According to r²SCAN+rVV10, the fluorinated anatase TiO2 (101) surface bearing 5.2 terminal F/nm² and 5.2 bridging F/nm², after 1.7 O/nm² were each substituted by 2 F (simulation cell with a 1.16 nm² cross-section parallel to the surface) (remark: a rebuilt layer, which a real surface needn't reach) has a mean Bader charge before the modification (lifted surface Ti bonded to 2 F of the added atoms) of 2.42 e, a mean Bader charge after the modification (lifted surface Ti bonded to 2 F of the added atoms) of 2.48 e, a mean length of the intact back bonds to F before the modification (lifted surface Ti bonded to 2 F of the added atoms) of 1.992 Å and a mean length of the intact back bonds to F after the modification (lifted surface Ti bonded to 2 F of the added atoms) of 2.052 Å.

According to r²SCAN with half a core hole, an O atom (neighbours Ga at 1.89 Å (which has 4 O), Ga at 1.97 Å (4 O), In at 2.20 Å (5 O); 1.97 Å from the defect) at an O vacancy (charge +2; the missing O was bonded to 1 In and 2 Ga; nearest metals Ga at 2.0 Å, In at 2.0 Å, Ga at 3.0 Å, Ga at 3.1 Å and Ga at 3.5 Å) in amorphous InGaZnO_x (In/Ga/Zn molar ratio 2/3/1) (1 eV line broadening, absolute energy scale set by the measured peak of ZnO) (remark: such values missed their lab check; a learned potential made the glass) has an onset of the O K-edge absorption (where the cross-section reaches 0.25 Mb) of 531.79 eV, a centroid of the O K-edge absorption (over 528 to 548 eV) of 538.70 eV, a peak energy of the O K-edge absorption (1st of 4 peaks) of 533.7 eV, a peak energy of the O K-edge absorption (2nd of 4 peaks) of 536.9 eV, a peak energy of the O K-edge absorption (3rd of 4 peaks) of 539.5 eV and a peak energy of the O K-edge absorption (4th of 4 peaks) of 543.3 eV.

At the DD-PBE0 on HSE06 geometries level, a substitutional bismuth impurity at the yttrium site (Bi_Y) in cubic Y2O3 (charge -1, spin 1/2, on the Y site with 6 O at a mean 2.28 Å, about C3 symmetry, nucleus: O with 4 Y at 2.25 to 2.32 Å, 5.69 Å from the atom with the most spin, mean of 3 alike) (remark: this charge is never the stable one) shows an isotropic ¹⁷O hyperfine coupling a of -1.29 MHz, an axial ¹⁷O hyperfine coupling b (A∥ = a + 2b) of -0.29 MHz, a quadrupole coupling eQVzz/h of ¹⁷O of -0.85 MHz and a net spin on the atom (in its Voronoi cell) of 0.001 electrons.

According to DFT-r2SCAN, a Ga atom (bonded to 4 O at 1.82 to 1.87 Å) (the higher in coupling of 2 such) in amorphous InGaZnO_x (In/Ga/Zn molar ratio 1/3/6) (quenched structure 8, no defects) (remark: such values missed their lab check; a learned potential made the glass) has a quadrupole coupling C_Q of ⁷¹Ga of 11.8 MHz and a field-gradient asymmetry η of 0.52.

According to r²SCAN on HSE06 geometries, a pair made of a substitutional tin impurity at the silicon site and lithium in an interstitial position (Sn_Si–Li_i) in alpha-quartz SiO2 in P3_221 (charge 0, spin 1/2, about C1 symmetry, nucleus: Li with 4 O at 1.83 to 2.00 Å and 1 Si at 2.59 Å, part of the defect, 2.9 Å from the atom with the most spin) has an isotropic ⁷Li hyperfine coupling a of 1.07 MHz, an axial ⁷Li hyperfine coupling b (A∥ = a + 2b) of 0.90 MHz, a quadrupole coupling eQVzz/h of ⁷Li of -0.15 MHz and a net spin on the atom (in its Voronoi cell) of 0.003 electrons.

According to rev-vdW-DF2, Al(dmap) adsorbed on Al/Cu-terminated θ-CuAl2(101) (dmap: 1-dimethylamino-2-propoxide) has a shortest bond from adsorbate Al to surface Cu of 2.45 Å, a shortest bond from adsorbate Al to surface Al of 2.73 Å, a shortest bond from adsorbate O to surface Al of 1.91 Å, a C-C bond length within the adsorbate of 1.52 Å, a Al-O bond length within the adsorbate of 1.89 Å and a C-O bond length within the adsorbate of 1.45 Å.

At the r²SCAN+rVV10 level, orthorhombic antipolar Hf0.5Zr0.5O2 (space group No. 61, Pbca) containing yttrium on 12.5% of its cation sites and charge-balancing oxygen vacancies on 3.12% of its O sites (epitaxially strained to the (111) plane of the polar phase at 0% biaxial strain, in its own lowest-energy orientation, single Hf14Zr14Y4O62 SQS) shows a volume per cation site of 34.03 Å³ and a mean in-plane stress (positive if tensile) of -0.8 GPa.

According to HSE06 on r²SCAN geometries, an O atom (bonded to 3 In and 1 Zn at 1.93 to 2.18 Å) in amorphous indium-zinc oxide (1:1 In:Zn) (quenched structure 7, no defects) (remark: such values missed their lab check; a learned potential made the glass; the sign means little, as η is near 1) has a quadrupole coupling C_Q of ¹⁷O of -1.91 MHz.

According to r²SCAN molecular dynamics, one impact of a neutral 35 eV Ar atom on initially adsorbate-free p(2×2) asymmetric-dimer Si(100) slab with Cl added at an areal density of 10.2 nm⁻² (0° incidence, aimed 0.1 Å from the midpoint of the widest opening between the uppermost atoms, line of flight 0.29 Å from a Cl atom lying 1.1 Å beneath the top and 0.60 Å from a Si atom lying 3.0 Å beneath the top, T_slab = 0 K, depths below the topmost host atom (negative above)) (remark: one trajectory, not a mean) has a distance from the projectile to its nearest atom (at 1 fs) of 3.66 Å, a distance from the projectile to its nearest atom (at 6 fs) of 3.01 Å, a distance from the projectile to its nearest atom (at 11 fs) of 2.37 Å, a distance from the projectile to its nearest atom (at 16.3 fs) of 1.77 Å, a distance from the projectile to its nearest atom (at 21.5 fs) of 1.48 Å and a distance from the projectile to its nearest atom (at 24.8 fs) of 1.59 Å.

At the RPBE//r²SCAN+rVV10 level, the reaction CH3(g) + H* → CH4(g) (abstraction by a radical) at a surface Sn atom next to Ge on H-passivated Ge(001)-(2×1) (cell cross-section 2.56 nm² parallel to the surface) (remark: r2SCAN+rVV10 missed its lab check on barriers; no saddle was found; the barrier from the intact adsorbed state is unknown) shows an overall barrier (largest rise from any state to a later one, desorption included) of 0.00 eV.

At the r²SCAN+rVV10 with PBEsol's Born charges and ε∞ level, 16-formula-unit rock-salt MgO supercell with 2 Nb_Mg and 6 Li_Mg (lowest arrangement found, stress-free, space group Fmmm, pseudocubic axes a ≤ b ≤ c, single domain at 0 K and fixed strain) (remark: this method missed its lab check; r2SCAN+rVV10 misses the rise in permittivity seen in real (Be,Mg)O films) shows a lowest principal static permittivity of 13.3, a middle principal static permittivity of 14.6 and a highest principal static permittivity of 15.8.

According to DFT-PBEsol, the band of the Si-C stretch of CH3 bonded to Si (mixed with the wag of SiH2 bonded to C and Ge; one mode per cell) at the reacting site after the step SiH3CH3(g) → SiH2CH3* + H* (at the two atoms of one dimer (bare Ge and bare Ge)) on bare Ge(001)-2×1 (cell covering 2.6 square nanometres) (remark: not checked against measurements; the product may have lower forms; rough, from few k-points) has an infrared intensity (per cell, summed over both in-plane directions) of 13 km/mol.

According to binary-encounter-Bethe (BEB) theory on G0W0 levels//ωB97X-D3(BJ), gaseous ZnHCl (name: chlorohydridozinc) (remark: not checked against measurements) has an electron energy at the peak of the ionization cross section of 76 eV.

According to LDA on PBEsol geometries, disorder due to antisite defects in Cr3Si in Pm-3n (long-range order parameter S = 0.75 (S = 1 fully ordered, S = 0 fully random), ferromagnetic starting moments) has a mean size of an atom's magnetic moment of 0.00 μB and a largest size of an atom's magnetic moment of 0.00 μB.

According to TASK, a Ga vacancy near the interface of SiO2 on GaN(1-100) (3.4 Å into the GaN from interface 2, at a site bonded to 4 N) (remark: one site in one model; one charge is only metastable; the defect moves or rebonds away from this site; the same calculation in HSE06 missed its lab check) has a transition level above valence band of GaN (+2/0) of -0.08 eV.

At the r²SCAN+rVV10 level, WF6 adsorbed on fluorinated rutile GeO2(110), with 5.6 terminal F and 5.6 bridging F per nm² (coverage 0.93 per nm², intact) shows a deformation energy of the surface of 0.00 eV, a deformation energy of the adsorbate of 0.00 eV, an interaction energy of the deformed adsorbate and surface of -0.35 eV and a nonlocal dispersion term of the adsorption energy of -0.25 eV.